With RPBE//r²SCAN+rVV10, we obtain for the reaction O-H* + HfCl4 → O-HfCl3* + HCl (first ligand exchange) on α-quartz SiO2(0001) with 9.7 geminal silanols per nm² (1.44 nm² cell) (remark: r2SCAN+rVV10 missed its lab check on barriers; a higher saddle may lie on the way) a ΔE‡ (from the adsorbed state) of 0.55 eV, an apparent barrier referenced to separated reactants of 1.02 eV, a backward barrier from the adsorbed products of 0.26 eV and an energetic span of the reaction path, desorption included (largest rise from any state to a later one) of 1.02 eV.
With r²SCAN+rVV10, we obtain for the reaction SiH2Cl* → SiHCl* + H* (decomposition of an adsorbed fragment; the group's H moves to a surface Si atom that is three or more bonds from its site, and its Si atom bonds to a surface Si atom that is two bonds from its site) at the two atoms of one dimer (Si-SiH2Cl and Si-Cl) on Si(001)-(2×1) with no spectator adsorbates around the reaction site (2.36 nm² cell) (remark: this method missed its lab check on barriers; a bare dimer is flat rather than buckled in some state; a spin crossing wasn't calculated) an activation energy of 0.91 eV and a reverse activation barrier E$_{a}$(rev) of 1.58 eV.